Formula, Case, Method, Remark, Result
uncovered (0001) face of ruthenium, "surface Ru atom (bonded to 9 Ru, and to Cl of the adsorbate; level with the adsorbate-free surface's top heavy atom; one of 2 alike) beside intact adsorbed Si2Cl6, adsorption density 0.99 nm⁻²", PBEsol ΔSCF on r2SCAN+rVV10 geometries, "its lab check passed, but had no case like this; at best metastable, as a reacted form is lower", BE(Ru 3d5/2) relative to the Fermi edge with single-line experimental calibration 279.73 eV; Ru 3d5/2 chemical shift referenced to the substrate's own Ru 3d5/2 line -0.26 eV
RuAl(110) (clean surface), "surface Ru atom (bonded to H, 6 Al and 4 Ru; level with the adsorbate-free surface's top heavy atom; one of 2 alike) beside reacted Ru(EtCp)2 (split into C14H17Ru (on Al and Ru) and H (on Ru)), adsorption density 1.00 nm⁻²", PBEsol ΔSCF on r2SCAN+rVV10 geometries, "its lab check passed, but had no case like this; its calibration, in a metal, may not carry over; other products may be lower", BE(Ru 3d5/2) relative to the Fermi edge with single-line experimental calibration 278.61 eV